Simulation summary

[r2SCAN meta-GGA] a-InGaZnO4 (low density, 5.24 g/cc), O atom (bonded to 4 In and 1 Zn; to 4 In without the defect; 2.81 Å from the defect) at an O vacancy holding one H (charge -1; as H on metal; the missing O was bonded to 1 In and 2 Zn; nearest metals Zn at 1.9 Å, In at 2.4 Å, Zn at 2.8 Å, Ga at 3.2 Å and Ga at 3.4 Å) (remark: not checked against measurements; a learned potential made the glass; metals trap two of the electrons, and in HSE06 such forms are almost never as stable as charge +1; without the cell's charged background, about 0.2 eV higher per unit of positive charge; with the core hole its sign may differ): initial-state O 1s binding-energy shift (relative to its element's mean in the defect-free film) = 0.47 eV, initial-state O 1s binding-energy shift (relative to the same atom without the defect) = 0.14 eV
[r2SCAN meta-GGA] amorphous 2:1:1 indium-gallium-zinc oxide, O atom (bonded to 3 In; 2.84 Å from the defect) at interstitial H (charge -1; as H on metal; nearest metals Ga at 1.5 Å, In at 2.3 Å, In at 2.9 Å, In at 3.1 Å and In at 3.3 Å) (remark: not checked against measurements; a learned potential made the glass; usually not the lowest form at this charge; includes a lasting rearrangement of the glass; without the cell's charged background, about 0.2 eV higher per unit of positive charge; with the core hole its sign may differ): initial-state O 1s binding-energy shift (relative to its element's mean in the defect-free film) = -0.33 eV, initial-state O 1s binding-energy shift (relative to the same atom without the defect) = -0.17 eV